DFT results

At the r²SCAN level, C at the Σ19 (116)[11̄0] STGB in bcc Mo (substituting for Mo 2.5 Å from the boundary plane, one solute atom per 0.61 nm²) (remark: this method missed its lab check) shows a segregation energy from an interstitial site in bulk Mo (negative if bound) of -1.07 eV.